Crystal	Symmetry	System	Functional	Remark	Result
wurtzite GaN	P63mc	F on N's site next to Sc on Ga's site, net spin 0 μB at charge +2 and 1 μB at charge +1	DD-r2SCAN + one-dimensional multiphonon theory with HSE06 coupling	one charge is never the lowest (negative U); one vibration describes it poorly; from an extrapolated curve; such values missed their lab check badly, and real capture can be far faster	direct NMP electron capture cross section, 300 K, charge state +2 1.8e-13 cm²
ordered Hf₀.₅Zr₀.₅O₂	Pc, no. 7	C atom occupying an O lattice site, on the O sublattice with 2 Hf and 2 Zr neighbours, average bond length 2.19 Å, total magnetization 1 μB for q = +3 and 0 μB for q = +2	HISS + one-dimensional multiphonon theory with HSE06 coupling	it has rearranged away from the named sites; other routes probably dominate; such values missed their lab check badly, and real capture can be far faster	direct NMP electron capture cross section, 300 K, charge state +3 2.3e-20 cm²
α-alumina	R3̄c, no. 167	N atom occupying an O lattice site complexed with the O vacancy, total magnetization (μB): 1 for q = +2, 0 for q = +1, metastable minimum for q = +2	HISS + one-dimensional multiphonon theory with HSE06 coupling	such values missed their lab check badly, and real capture can be far faster	direct multiphonon hole capture cross-section at 300 K, charge state +1 2.5e-18 cm²
diamond cubic silicon	Fd3̄m, no. 227	C in an interstitial position complexed with N in an interstitial position, total magnetic moment 1 μB for q = 0 and 0 μB for q = -1	HSE06 + one-dimensional multiphonon theory	other routes probably dominate; such values missed their lab check badly, and real capture can be far faster	direct NMP electron capture cross section, 300 K, charge state 0 1.1e-15 cm²; direct NMP electron capture cross section, 150 K, charge state 0 8.2e-16 cm²; direct NMP electron capture cross section, 450 K, charge state 0 1.4e-15 cm²; direct multiphonon rate coefficient for electron capture at T = 300 K into the defect with initial charge q = 0 2.2e-08 cm³/s; E_a of the electron capture cross section around 300 K, defect initially in charge state 0 0.02 eV
4H-silicon carbide	P6₃mc, no. 186	Mg atom occupying a Si lattice site complexed with the C self-interstitial, at the k site of the Si sublattice, magnetization 1 μB (charge state +1) and 0 μB (charge state 0), metastable geometry in charge state 0	r2SCAN + one-dimensional multiphonon theory with HSE06 coupling	it has rearranged away from the named sites; other routes probably dominate; such values missed their lab check badly, and real capture can be far faster	direct NMP electron capture cross section, 300 K, charge state +1 1.6e-19 cm²
monoclinic hafnium oxide	P2₁/c, no. 14	Ti atom occupying a Hf lattice site complexed with N in an interstitial position, total magnetization (μB): 0 for q = -1, 1 for q = -2, metastable minimum for q = -1	HISS + one-dimensional multiphonon theory with HSE06 coupling	one charge is never the lowest (negative U); depends on where the coupling is taken; such values missed their lab check badly, and real capture can be far faster	direct NMP electron capture cross section, 300 K, charge state -1 1.3e-19 cm²
beta-silicon nitride	-	C atom occupying a N lattice site complexed with H in an interstitial position, N site with Si coordination number 3 and average bond distance 1.74 Å, supercell moment 1 μB for charge -1, 0 μB for charge -2, metastable atomic arrangement for charge -1	DD-r2SCAN + one-dimensional multiphonon theory with HSE06 coupling	one charge is never the lowest (negative U); the pair isn't bound at some charges; one vibration describes it poorly; such values missed their lab check badly, and real capture can be far faster	direct NMP electron capture cross section, 300 K, charge state -1 1.3e-17 cm²
bixbyite In2O3	Ia-3	Ag on In's site, on the In site with 6 O neighbours at a mean 2.19 Å, net spin 1 μB at charge +1 and 0 μB at charge 0, in a metastable form at charge +1	HSE06 + one-dimensional multiphonon theory	the host also self-traps holes; from an extrapolated curve; such values missed their lab check badly, and real capture can be far faster	direct multiphonon hole capture cross-section at 300 K, charge state 0 1.3e-15 cm²; direct multiphonon hole capture cross-section at 150 K, charge state 0 2e-15 cm²; direct multiphonon hole capture cross-section at 450 K, charge state 0 9.9e-16 cm²; direct multiphonon hole capture coefficient at 300 K for the defect in charge state 0 7e-09 cm³/s; thermal activation energy of σ_p near 300 K, hole capture by the defect in charge state 0 -0.02 eV